crystal & symmetry & case & functional & result \\
\hline
InY$_3$S$_6$ & Cmc2$_1$, no. 36 & -0.75% uniaxial strain parallel to [100] & BLYP & calculated minimum direct band gap 2.147 eV \\
SrBaSbCl & R3m, no. 160 & - & DFT-HSE06 & calculated minimum direct band gap 1.863 eV; shear modulus (VRH average) 6.35 GPa; E$_{VRH}$ 17.35 GPa; single-crystal elastic constant C11 40.21 GPa; single-crystal elastic constant C12 21.60 GPa; single-crystal elastic constant C13 14.23 GPa \\